Relaxed structures from a DFT study of interstitial C near the interface of Al2O3 on 4H-SiC(0001)

They can include metastable forms and reference structures, such as a clean host or a free molecule. Learned potentials proposed many of the starting structures, and made any amorphous part.

A periodic cell (Al100C151H8O162Si150, charge -4), relaxed in HSE06:
571
Lattice="10.6706 11.0892 0 -11.5242 11.0892 0 0.2194 0.2714 24.2736" pbc="T T T"
C -3.335 11.889 0.133
C 7.768 11.897 0.135
C -0.767 3.104 0.204
C -3.784 3.748 0.221
C 4.311 4.508 0.203
C -4.614 6.66 0.233
C 0.461 8.208 0.151
C -5.516 9.633 0.192
C -1.164 14.203 0.227
C 3.862 15.525 0.186
C 0.034 19.328 0.204
C 0.074 0.093 0.294
C 3.454 7.428 0.3
C -2.416 8.917 0.261
C 5.677 9.678 0.309
C 2.66 10.398 0.267
C -0.385 11.215 0.288
C -6.319 12.636 0.345
C 4.773 12.606 0.333
C -9.24 13.45 0.274
C -4.169 14.852 0.274
C -5.011 17.808 0.252
C -2.831 20.025 0.302
C 1.285 5.23 0.389
C -1.635 5.981 0.432
C -7.649 7.52 0.393
C -8.498 10.464 0.38
C 1.804 13.411 0.36
C 0.885 16.353 0.377
C -2.039 17.098 0.451
Si 0.496 1.865 0.808
Si -2.477 2.529 0.779
Si -6.35 6.184 0.799
Si 4.81 6.225 0.84
Si -4.203 8.412 0.792
Si 0.94 9.925 0.8
Si -5.022 11.372 0.796
Si -2.89 13.612 0.797
Si -5.89 14.385 0.843
Si -3.366 5.452 0.9
Si 1.702 7 0.854
Si 6.926 8.44 0.856
Si 3.982 9.282 0.916
Si -10.212 9.908 0.942
Si -2.089 10.691 0.873
Si 9.015 10.701 0.878
Si 6.097 11.379 0.854
Si 3.066 12.085 0.9
Si 0.047 12.942 0.888
Si 5.183 14.353 0.852
Si -3.771 16.566 0.909
Si 1.282 18.12 0.906
Si 2.667 4.069 0.974
Si -1.166 7.713 0.961
Si -7.155 9.217 0.968
Si -7.995 12.18 0.983
Si 2.215 15.135 0.99
Si -1.585 18.814 0.996
Si -0.389 4.739 1.058
Si -0.8 15.847 1.06
C 0.513 1.811 2.739
C -2.488 2.529 2.727
C -6.352 6.222 2.736
C -4.19 8.439 2.724
C 0.904 9.93 2.743
C -5.048 11.389 2.738
C -2.902 13.611 2.742
C 2.63 4.027 2.834
C -3.361 5.473 2.794
C 4.769 6.22 2.761
C 1.755 6.972 2.773
C -1.203 7.707 2.83
C 6.927 8.442 2.773
C -7.192 9.215 2.835
C 3.913 9.174 2.802
C -10.184 9.928 2.825
C -2.08 10.664 2.778
C 9.031 10.677 2.78
C 6.057 11.405 2.77
C 3.054 12.141 2.795
C -8.043 12.162 2.837
C 0.075 12.9 2.79
C -5.906 14.369 2.766
C 5.184 14.362 2.763
C 2.196 15.115 2.848
C -3.774 16.574 2.809
C 1.327 18.066 2.812
C -0.375 4.743 2.891
C -0.791 15.841 2.899
C -1.626 18.806 2.864
Si -1.211 1.314 3.38
Si 0.925 3.513 3.441
Si -2.095 4.237 3.429
Si -5.073 4.995 3.397
Si 3.06 5.763 3.408
Si -2.927 7.208 3.395
Si -5.902 7.948 3.377
Si 5.205 7.946 3.39
Si -8.902 8.698 3.439
Si 2.188 8.7 3.388
Si -0.788 9.445 3.4
Si -3.78 10.164 3.382
Si 7.325 10.171 3.401
Si -6.741 10.926 3.425
Si 4.346 10.91 3.402
Si 1.342 11.643 3.39
Si -9.757 11.659 3.414
Si -1.643 12.389 3.395
Si -4.617 13.12 3.36
Si 6.475 13.127 3.377
Si -7.596 13.889 3.432
Si 3.488 13.864 3.416
Si -2.513 15.327 3.433
Si -5.482 16.083 3.409
Si 2.625 16.846 3.423
Si -3.346 18.298 3.429
Si -1.222 20.536 3.442
Si 0.07 6.482 3.451
Si 0.493 14.602 3.462
Si -0.359 17.574 3.479
C -1.216 1.308 5.292
C 0.921 3.509 5.326
C -2.085 4.247 5.319
C -5.071 4.998 5.298
C 3.051 5.744 5.307
C 0.063 6.472 5.331
C -2.932 7.211 5.296
C -5.912 7.947 5.287
C 5.189 7.948 5.297
C -8.902 8.69 5.331
C 2.192 8.688 5.296
C -0.792 9.436 5.299
C -3.784 10.161 5.287
C 7.32 10.167 5.301
C -6.764 10.915 5.314
C 4.332 10.906 5.299
C 1.34 11.642 5.295
C -9.759 11.651 5.309
C -1.645 12.389 5.301
C -4.631 13.121 5.279
C 6.464 13.127 5.287
C -7.613 13.874 5.32
C 3.48 13.865 5.313
C 0.493 14.601 5.343
C -2.506 15.336 5.327
C -5.487 16.085 5.308
C 2.623 16.831 5.321
C -3.352 18.299 5.323
C -1.223 20.53 5.328
C -0.363 17.564 5.358
Si 0.487 1.787 5.933
Si 2.628 4.016 5.93
Si -0.37 4.743 5.933
Si -3.363 5.488 5.921
Si -6.341 6.231 5.93
Si 4.76 6.229 5.925
Si 1.77 6.967 5.932
Si -1.224 7.711 5.917
Si -4.211 8.442 5.918
Si 6.889 8.443 5.928
Si -7.188 9.184 5.928
Si 3.903 9.179 5.914
Si -10.184 9.924 5.938
Si 0.915 9.918 5.916
Si -2.077 10.662 5.91
Si 9.019 10.671 5.925
Si -5.055 11.398 5.912
Si 6.037 11.398 5.911
Si -8.049 12.145 5.923
Si 3.046 12.135 5.913
Si 0.063 12.869 5.928
Si -2.934 13.612 5.924
Si 8.16 13.616 5.925
Si -5.9 14.36 5.92
Si 5.189 14.361 5.919
Si 2.201 15.1 5.938
Si -3.782 16.574 5.935
Si -1.651 18.801 5.945
Si -0.797 15.832 5.951
Si 1.344 18.055 5.959
C 0.485 1.78 7.818
C 2.622 4.008 7.818
C -0.374 4.737 7.818
C -3.357 5.491 7.806
C 4.753 6.224 7.814
C 1.766 6.952 7.819
C -1.226 7.708 7.796
C -4.218 8.44 7.807
C 6.879 8.441 7.813
C -7.196 9.181 7.823
C 3.894 9.178 7.812
C 0.916 9.908 7.805
C -2.081 10.661 7.798
C 9.013 10.667 7.813
C -5.068 11.392 7.797
C 6.023 11.392 7.798
C -8.055 12.139 7.805
C 3.043 12.136 7.802
C 0.063 12.867 7.816
C -2.944 13.612 7.817
C 8.15 13.613 7.816
C -5.905 14.361 7.809
C 5.187 14.364 7.809
C 2.195 15.096 7.829
C -0.801 15.829 7.835
C -3.781 16.577 7.818
C 4.326 17.318 7.822
C 1.34 18.044 7.846
C -1.654 18.8 7.821
C 0.486 21 7.822
Si -0.81 3.005 8.431
Si -1.652 5.988 8.435
Si 3.47 7.452 8.445
Si 0.48 8.181 8.436
Si -2.511 8.935 8.43
Si 8.581 8.937 8.446
Si -8.481 10.417 8.446
Si 2.615 10.415 8.442
Si -0.366 11.134 8.427
Si -3.372 11.88 8.43
Si 7.717 11.884 8.438
Si -6.341 12.633 8.416
Si 4.753 12.633 8.419
Si -9.329 13.371 8.438
Si 1.773 13.366 8.442
Si -1.232 14.093 8.433
Si -7.191 15.586 8.438
Si 3.905 15.59 8.444
Si -0.797 22.227 8.442
Si 1.333 5.228 8.453
Si -4.633 6.715 8.453
Si -5.488 9.672 8.458
Si 5.601 9.667 8.452
Si -4.206 14.867 8.461
Si 6.888 14.87 8.456
Si 0.905 16.315 8.47
Si -2.08 17.08 8.458
Si -5.062 17.802 8.452
Si 3.046 18.549 8.465
Si 0.049 19.273 8.462
C -0.829 2.986 10.308
C -1.64 5.999 10.306
C -4.632 6.71 10.335
C 3.455 7.444 10.338
C 0.484 8.164 10.324
C -2.518 8.937 10.304
C 8.567 8.939 10.321
C -8.488 10.425 10.338
C 2.611 10.422 10.345
C -0.362 11.116 10.31
C -3.395 11.87 10.32
C 7.69 11.874 10.331
C -6.348 12.641 10.282
C 4.749 12.644 10.289
C -9.331 13.373 10.34
C 1.777 13.369 10.35
C -1.248 14.074 10.31
C -7.196 15.576 10.333
C 3.901 15.583 10.339
C -2.074 17.093 10.329
C -5.065 17.795 10.329
C -0.798 22.207 10.328
C 1.324 5.205 10.359
C -5.496 9.671 10.362
C 5.587 9.659 10.352
C -4.204 14.882 10.379
C 6.892 14.889 10.375
C 0.893 16.295 10.38
C 3.033 18.548 10.363
C 0.047 19.256 10.352
Si 0.473 1.766 10.897
Si 2.623 4.003 10.938
Si -0.415 4.721 10.937
Si 4.76 6.221 10.936
Si -1.235 7.72 10.941
Si 3.882 9.165 10.941
Si 0.911 9.875 10.944
Si -2.09 10.652 10.899
Si 8.991 10.654 10.909
Si 3.065 12.149 10.948
Si -8.042 12.151 10.927
Si 0.053 12.85 10.893
Si -2.961 13.586 10.889
Si 8.126 13.593 10.898
Si -5.909 14.349 10.927
Si 5.189 14.355 10.929
Si 2.198 15.092 10.945
Si 4.338 17.317 10.945
Si -3.313 5.548 11.027
Si 1.751 6.924 10.954
Si -4.214 8.428 10.99
Si 6.865 8.421 10.994
Si -7.204 9.192 10.963
Si -5.108 11.403 10.966
Si 5.975 11.387 10.969
Si -0.854 15.809 10.96
Si -3.754 16.635 11.035
Si 1.322 18.018 10.965
Si -1.679 18.815 10.979
Si 0.487 20.972 10.958
H 0.496 1.734 12.372
H 4.731 6.195 12.424
H 0.083 12.807 12.366
H 4.314 17.285 12.435
O -0.548 4.629 12.516
O -2.012 10.71 12.529
O 9.031 10.718 12.543
O -3.078 13.484 12.542
O -1.028 15.712 12.535
O 2.769 4 12.616
O -3.113 5.72 12.649
O 1.821 6.877 12.605
O -1.338 7.876 12.589
O -4.169 8.291 12.585
O 6.874 8.281 12.588
O 3.783 9.244 12.584
O -7.272 9.329 12.593
O 0.893 9.662 12.583
O 5.751 11.443 12.596
O -5.308 11.531 12.605
O -7.923 12.241 12.588
O 3.207 12.222 12.62
O 8.008 13.52 12.558
O -5.939 14.24 12.596
O 5.163 14.261 12.598
O 2.342 15.093 12.621
O 1.382 17.967 12.621
O -1.82 18.983 12.627
O 0.491 20.775 12.59
O -3.595 16.812 12.656
Al -2.979 7.413 13.545
Al 4.261 10.799 13.472
Al -6.84 10.896 13.508
Al -7.537 13.931 13.539
Al 3.552 13.946 13.569
Al -3.507 18.466 13.59
Al -1.74 4.059 13.674
Al 2.007 8.433 13.677
Al -0.895 9.382 13.683
Al -4.627 13.307 13.676
Al -2.211 15.09 13.689
Al 1.519 19.566 13.684
Al -1.482 20.479 13.739
Al -1.954 12.059 13.775
Al 9.103 12.111 13.759
Al 6.452 13.429 13.753
Al 2.114 16.487 13.932
Al 2.556 5.343 13.961
O -1.201 13.635 14.14
O -0.791 2.579 14.166
O -0.583 11.067 14.392
O 10.406 11.065 14.425
O -3.846 14.764 14.527
O -3.373 3.758 14.568
O -2.368 8.861 14.596
O -8.426 10.092 14.57
O 2.728 10.096 14.563
O -3.573 12.021 14.59
O 7.501 12.106 14.599
O -6.516 12.829 14.573
O 4.689 13.01 14.643
O -2.936 19.922 14.649
O 3.917 4.297 14.725
O 2.881 7.004 14.704
O 0.485 8.689 14.749
O 3.482 15.448 14.717
O 2.426 18.156 14.698
O -0.029 19.828 14.746
Al 1.137 11.034 14.842
O -9.559 12.69 14.848
O 1.627 12.762 14.804
Al -10.06 10.979 14.861
O 0.798 15.628 14.907
O 1.247 4.486 14.951
O -1.338 5.19 15.047
Al 0.286 13.865 15.044
Al 0.683 2.741 15.098
O -5.945 10.34 15.094
O 5.165 10.426 15.094
O -1.844 16.194 15.087
O -3.471 6.795 15.225
O -3.976 17.816 15.255
Al -3.153 5.112 15.72
Al -3.73 16.103 15.745
Al -4.449 11.106 15.783
Al 6.663 11.164 15.783
Al -0.36 16.551 15.922
Al 0.137 5.452 15.973
Al -7.312 9.558 16.015
Al 3.859 9.565 16.05
Al -2.933 8.349 16.205
Al -6.865 12.408 16.254
Al 4.295 12.461 16.276
Al -3.491 19.398 16.295
Al -7.111 15.395 16.428
Al 3.988 15.457 16.406
Al 2.88 7.118 16.476
Al 2.371 18.231 16.457
O 1.003 6.839 16.585
Al 0.416 8.564 16.591
O -10.543 10.609 16.606
O 0.645 10.623 16.564
O -0.474 13.453 16.625
O 0.491 17.941 16.564
Al -0.125 19.681 16.584
O -0.124 2.33 16.688
O 4.549 7.973 16.746
O -5.337 15.296 16.675
O 5.775 15.443 16.743
O -6.615 7.983 16.812
O 2.337 8.84 16.816
O -5.208 12.372 16.825
O 1.808 19.913 16.778
O -3.718 9.93 16.865
O 7.323 10.015 16.907
O 5.96 12.473 16.887
O -7.683 11.031 16.974
O 3.487 11.071 16.98
O -1.373 8.392 17.122
O -7.609 13.793 17.084
O 3.589 13.854 17.142
O -1.876 19.581 17.119
O 3.239 5.469 17.247
O 2.781 16.604 17.179
O -2.242 5.034 17.312
O -2.837 16.071 17.351
Al -0.129 11.977 17.492
O -0.207 15.789 17.547
Al 0.223 0.849 17.583
O 0.322 4.668 17.605
O -3.839 7.428 17.711
Al -4.643 13.864 17.683
Al 6.406 14.031 17.716
Al -1.601 14.626 17.662
Al -1.061 3.53 17.79
O 7.134 7.448 17.767
Al 1.962 10.41 17.841
O -2.949 13.482 17.76
Al -9.181 10.322 17.858
O 8.085 13.71 18.096
Al -5.509 7.787 18.188
O 1.448 12.143 18.317
Al 1.338 16.31 18.262
Al 1.856 5.104 18.41
Al -2.511 6.433 18.353
Al 5.366 7.764 18.361
O -9.701 12.024 18.424
O 0.632 8.93 18.547
O -1.291 11.181 18.507
Al -3.201 17.398 18.477
O 9.601 11.262 18.55
Al -8.329 13.133 18.567
Al 2.761 13.253 18.599
O 0.06 20.157 18.641
Al -3.896 10.195 18.679
Al 7.041 10.341 18.684
Al -1.113 8.948 18.945
O -5.517 9.443 18.918
O 5.47 9.587 18.903
Al -1.749 20.039 18.944
O 1.81 14.72 19.062
O 2.292 3.478 19.184
O -8.269 9.649 19.231
O -1.118 13.882 19.244
O -0.518 2.666 19.329
O -6.988 12.247 19.347
Al -2.339 12.444 19.319
O -5.198 14.327 19.288
O -1.287 7.135 19.392
O 2.608 9.995 19.405
O -3.988 11.756 19.391
Al 8.696 12.549 19.44
O 5.677 14.557 19.355
O -1.895 18.242 19.357
O 5.498 6.213 19.519
O -5.86 6.496 19.516
O 3.723 7.819 19.48
O 4.087 12.288 19.486
O 1.193 17.575 19.471
O 1.623 6.355 19.643
O -2.748 9.274 19.639
O 8.116 9.338 19.602
O 6.888 11.95 19.559
Al 1.973 8.268 19.656
Al -6.797 10.476 19.687
O -3.088 5.524 19.754
Al 4.205 10.466 19.779
O -3.484 16.437 19.91
Al 1.205 19.496 19.867
Al -4.739 5.127 19.966
Al 0.365 14.255 20.021
Al 0.964 2.876 20.226
Al -5.191 15.893 20.2
Al 5.446 13.125 20.443
Al -5.926 13.336 20.659
Al 4.405 6.877 20.764
Al -1.776 6.261 20.913
Al -2.163 17.369 20.935
O 0.846 12.909 20.952
O -1.444 20.741 20.99
O -0.654 9.594 21.093
O -1.859 12.059 21.104
O -10.069 12.475 21.121
O -6.666 14.937 21.097
O 0.226 15.572 21.128
Al 3.894 17.961 21.09
O 2.375 18.807 21.077
O 0.69 4.261 21.234
O 9.133 12.166 21.229
Al 1.157 17.146 21.346
Al 1.456 6.013 21.449
Al 8.374 9.217 21.416
O -6.754 9.935 21.375
O 1.715 8.344 21.472
Al -2.499 9.237 21.455
O 4.291 10.342 21.546
Al 10.726 11.285 21.485
Al -0.148 11.402 21.537
O 0.834 20.556 21.458
O 3.94 13.654 21.563
O 3.037 16.458 21.556
O -0.465 18.134 21.626
O 3.298 5.851 21.725
O -2.878 7.422 21.692
O -3.298 18.537 21.699
O -4.686 5.12 21.796
O -0.243 6.742 21.776
O 5.563 7.821 21.775
O -6.921 12.475 21.793
O 6.721 13.403 21.807
O -4.217 13.488 21.814
O -5.462 7.795 21.862
O 1.708 11.022 21.945
Al 2.351 12.665 21.877
O -1.918 4.668 21.991
O -3.87 10.323 21.96
O 7.072 10.311 22.005
O -4.894 16.303 22.002
O -2.185 15.866 22.103
Al -8.237 9.273 22.194
Al -8.563 12.379 22.216
Al -3.206 12.034 22.314
Al 0.044 8.427 22.416
Al 2.713 9.688 22.42
Al 7.744 11.958 22.388
Al -3.479 3.925 22.52
Al 4.008 4.376 22.547
Al -5.414 9.56 22.474
Al -0.519 19.768 22.474
Al -4.249 6.773 22.564
Al 5.459 9.491 22.649
Al -3.76 15.07 22.584
Al 3.516 15.123 22.622
Al -4.701 17.942 22.565
Al -0.286 4.336 22.727
Al -0.583 15.4 22.734
O -8.725 13.96 23.088
O -1.74 9.107 23.152
O -8.44 10.838 23.189
O -11.195 11.306 23.161
O -0.483 11.686 23.201
O 2.169 13.898 23.177
O 0.835 16.479 23.224
O -2.24 20.248 23.167
O 1.204 5.329 23.26
O -7.523 8.115 23.286
C 3.778 8.496 23.445
H 4.987 12.848 23.512
H -6.183 12.87 23.522
H -1.379 6.302 23.616
H -1.779 17.417 23.636
